## HgS₂Sn (space group R3m)
DFT (PBE) results
hole mass (harmonic mean over directions): 0.760 m_e

## AlBN₂ (space group P4̄m2), under biaxial strain of -3.6% in the (001) plane, other dimensions fixed
DFT-LDA results
remark: doubtful
hole mass (harmonic mean over directions): 0.846 m_e

## Ag2HgSiTe4 (space group I-42m)
DFT (r2SCAN) results
remark: doubtful: the gap is so narrow that the bands may be inverted
hole mass (harmonic mean over directions): 0.094 m_e

## Ga₈S₂Se₃Te₃ (space group Pm)
rSCAN results
hole mass (harmonic mean over directions): 0.329 m_e

## wurtzite AlSb (space group P63mc), -3% biaxial strain in the (0001) plane
DFT (PBE) results
hole mass (harmonic mean over directions): 0.211 m_e
energy relative to the unstrained cell: 20.46 meV/atom
mean in-plane stress, positive in tension: -3.780 GPa
experiment: unstrained AlSb (F-43m): hole mass 0.39 m_e

## CuC₅N₃H₄S (space group P2₁)
PBE+D3(BJ) results
hole mass (harmonic mean over directions): 1.520 m_e

## beta-NaS (space group P63/mmc)
PBE+D3 results
remark: doubtful
hole mass (harmonic mean over directions): 0.956 m_e

## Cd₆HgTe₇ (space group R3m)
DFT (PBE) results
remark: doubtful: the gap is so narrow that the bands may be inverted
hole mass (harmonic mean over directions): 0.078 m_e

## Sr2HfTiO6 (space group P4/mmm), -0.5% uniaxial strain along [100]
DFT (PBEsol) results
remark: doubtful
hole mass (harmonic mean over directions): 1.220 m_e

## Al₂SeTe (space group R3m)
PBE+D3(BJ) results
hole mass (harmonic mean over directions): 0.328 m_e

## magnesium metagermanate (space group R32), under biaxial strain of -1.6% in the (112̄0) plane
mBJ results
remark: doubtful
hole mass (harmonic mean over directions): 3.106 m_e

## GePbSSe (space group Pmn2₁), shear strain of +4.5% between the [001] and [100] directions
DFT (PBEsol) results
hole mass (harmonic mean over directions): 0.491 m_e
energy relative to the unstrained cell: 7.892 meV/atom
shear stress: 2.428 GPa

## InN₃ScY (space group I4mm)
DFT (PBEsol) results
hole mass (harmonic mean over directions): 0.360 m_e
shear modulus (Hill average): 109.2 GPa
Young's modulus (Hill average): 270.8 GPa
elastic constant C11: 337.2 GPa
elastic constant C12: 69.60 GPa

## Zr2TiGeO8 (space group Cm)
DFT-LDA results
remark: doubtful
hole mass (harmonic mean over directions): 7.833 m_e

## CsF₄Ga (space group I4̄m2)
SCAN results
hole mass (harmonic mean over directions): 5.491 m_e

## moly disulfide, isolated sheet, +2.4% in-plane biaxial strain
GLLB-SC results
hole mass (harmonic mean over directions): 1.600 m_e

## Ba₂HfO₆Pb (space group P4/mmm)
revPBE results
remark: doubtful
hole mass (harmonic mean over directions): 1.488 m_e

## HfZrSi2O8 (space group I-4m2), +2.4% uniaxial strain along [100]
DFT (PBE) results
hole mass (harmonic mean over directions): 2.286 m_e
energy relative to the unstrained cell: 6.027 meV/atom
uniaxial stress, positive in tension: 7.370 GPa

## disilver carbonate (space group P6₃/mmc)
DFT (r2SCAN) results
remark: doubtful
hole mass (harmonic mean over directions): 1.481 m_e

## Ge₃S₄Sn (space group Cm)
DFT (PBE) results
remark: doubtful: the gap is so narrow that the bands may be inverted
hole mass (harmonic mean over directions): 0.243 m_e

## InN₂Sc (space group P3m1)
DFT (r2SCAN) results
remark: doubtful
hole mass (harmonic mean over directions): 0.576 m_e

## CdMgO₈W₂ (space group P2)
DFT (PBE) results
remark: doubtful
hole mass (harmonic mean over directions): 2.425 m_e

## As₂Cu₃I₂Ta (space group Cmm2), under biaxial strain of -1.5% in the (010) plane
DFT (PBE) results
hole mass (harmonic mean over directions): 0.419 m_e

## AsLi₆P (space group P6̄m2), under biaxial strain of +4.5% in the (101̄0) plane, other dimensions fixed
optB86b-vdW results
hole mass (harmonic mean over directions): 0.459 m_e
energy relative to the unstrained cell: 16.11 meV/atom
mean in-plane stress, positive in tension: 3.610 GPa